Computed values

With HSEsol, we obtain for Ba5Sr2O5(O2)2 (I4/mmm) a calculated band gap of 3.15 eV.

Calculations on Mo$_2$NbNaS$_6$ (P$\bar{3}$) with HSE yield a calculated band gap of 1.03 eV.